First-principles data

V₂WB₆ (vanadium tungsten boride) (space group P6/mmm, #191), Ti_V, 1 in 6 by PET-OMAD-S (machine-learned potential) → ΔE_sub -1.22 eV